Computed values

* reaction HfOCl2(g) + e⁻ → HfOCl⁻(g) + Cl(g): PBE0-D3(BJ)//ωB97X-D3(BJ) (remark: not checked against measurements) thermochemical threshold Eth(0 K) 3.09 eV
* the gas-phase ion-pair formation e⁻ + RhCp(CNMe) → Rh(CNMe)⁺ + Cp⁻ + e⁻, CNMe: methyl isocyanide: ωB97M-V//ωB97X-D3(BJ) (remark: not checked against measurements; a ground state's spin is unsure) thermochemical threshold Eth(0 K) 7.49 eV
* process Ta(SiCl3)Cl4(g) + e⁻ → Ta(SiCl3)Cl3⁺(g, rearranged) + Cl(g) + 2e⁻: B2GP-PLYP-D3(BJ)//ωB97X-D3(BJ) (remark: not checked against measurements) thermochemical threshold Eth(0 K) 11.00 eV
* gas-phase ion-pair formation e⁻ + CH2=CMeCOOMe → CH3C(CH2)C(O)OCH2⁺ + H⁻ + e⁻, parent molecule: methyl methacrylate: PBE0-D3(BJ)//ωB97X-D3(BJ) (remark: not checked against measurements) thermochemical threshold Eth(0 K) 10.63 eV
* gas-phase dissociative electron attachment e⁻ + SiMe(OMe) → SiMe⁻ + OCH3: CCSD(T)//ωB97X-D3(BJ) (remark: not checked against measurements) thermochemical threshold Eth(0 K) 3.92 eV
* gas-phase dissociative electron attachment e⁻ + AlMe(iBu) → AlMe + iBu⁻: r2SCAN-D4//ωB97X-D3(BJ) (remark: not checked against measurements) thermochemical threshold Eth(0 K) 1.90 eV
* the gas-phase ion-pair formation e⁻ + SnCl3(NH2) → SnCl3⁻ + NH2⁺ + e⁻: ωB97M-V//ωB97X-D3(BJ) (remark: not checked against measurements) thermochemical threshold Eth(0 K) 10.05 eV
* process PdS(g) + e⁻ → Pd(g) + S⁺(g) + 2e⁻: ωB97M-V//ωB97X-D3(BJ) (remark: not checked against measurements) thermochemical threshold Eth(0 K) 12.70 eV
* TaFCl3⁺ + F + 2e⁻ channel in electron ionization of gaseous TaF2Cl3: B2GP-PLYP-D3(BJ)//ωB97X-D3(BJ) (remark: not checked against measurements) thermochemical threshold Eth(0 K) 12.76 eV
* gas-phase dissociative electron attachment e⁻ + ScCl2(OEt) → ScCl2 + OEt⁻: r2SCAN-D4//ωB97X-D3(BJ) (remark: not checked against measurements) thermochemical threshold Eth(0 K) 3.48 eV
* the gas-phase dissociative electron attachment e⁻ + CF2ClBr → CF2Br + Cl⁻: PBE0-D3(BJ)//ωB97X-D3(BJ) (remark: not checked against measurements) thermochemical threshold Eth(0 K) -0.18 eV
* the gas-phase dissociative electron attachment e⁻ + HNEtMe → CH2NHMe⁻ + CH3, parent molecule: ethylmethylamine: B2GP-PLYP-D3(BJ)//ωB97X-D3(BJ) (remark: not checked against measurements) thermochemical threshold Eth(0 K) 3.92 eV
* e + BH(OH2) → H2O + BH+ + 2e (dissociative ionization, gas phase): B2GP-PLYP-D3(BJ)//ωB97X-D3(BJ) (remark: not checked against measurements; a structure keeps a stray imaginary mode; the neutral has a lower form) thermochemical threshold Eth(0 K) 9.82 eV
* loss of O⁻ from POCl2 on gas-phase electron attachment to leave neutral PCl2: B2GP-PLYP-D3(BJ)//ωB97X-D3(BJ) (remark: not checked against measurements) thermochemical threshold Eth(0 K) 3.41 eV
* gas-phase dissociative electron attachment e⁻ + InBr3(PMe3) → InBr2(PMe3) + Br⁻: ωB97M-V//ωB97X-D3(BJ) (remark: not checked against measurements) thermochemical threshold Eth(0 K) 0.23 eV
* gas-phase ion-pair formation e⁻ + Rh(C5Me5)(CO)2 → Rh(C5Me5)(CO)⁻ + CO⁺ + e⁻: r2SCAN-D4//ωB97X-D3(BJ) (remark: not checked against measurements) thermochemical threshold Eth(0 K) 15.03 eV